First-principles data

With revPBE, we obtain for the (100) surface of Ga4AlP5 in Imm2 (3.9 Å film) an ionization energy of 5.65 eV.

Calculations on the (010) surface of MgSnO2 in P21/m (7.1 Å film) with HSE06@PBE yield an ionization energy of 5.33 eV.

With LDA, we obtain for a 2D form of Sc2Ge2S5 in P-3m1 (number of layers: 2) an ionization energy of 6.28 eV.

Calculations on the (11-20) facet of LuAuGe in P63mc (8.7 Å slab) with GGA-PBE yield an ionization energy of 3.74 eV.

Calculations on Te substituting for S in a sheet of WS2 (1 in 24) with PW91 (remark: doubtful) yield an ionization energy of 5.74 eV.

Calculations on the (100) facet of ZrTiO4 (zirconium titanate) in Pmn21 (7.8 Å slab) with r²SCAN yield an ionization energy of 7.64 eV.

Calculations on the (001) surface of α-cristobalite GeO2 in P41212 (5.4 Å film) with PBE+D3(BJ) yield an ionization energy of 7.88 eV.

Calculations on a (0001) film of Si3N4 (about 7 Å thick, with As for the outermost N) with HSE06@PBE yield an ionization energy of 5.85 eV.

With PBE+D3, we obtain for the (0001) facet of InGaO3 in R-3 (9.3 Å slab) an ionization energy of 6.18 eV.

Calculations on a neutral Te-on-Ti antisite in a sheet of TiSTe (under +3% of biaxial strain in its plane, 36-atom cell) with HSE03 (remark: doubtful) yield an ionization energy of 4.92 eV.

Calculations on the (001) facet of Na4ZnCdS4 in I222 (21.8 Å slab) with GGA-PBEsol yield an ionization energy of 4.84 eV.

With LAK, we obtain for the (110) surface of AlTaO4 in C2/m (10.9 Å film) an ionization energy of 7.34 eV.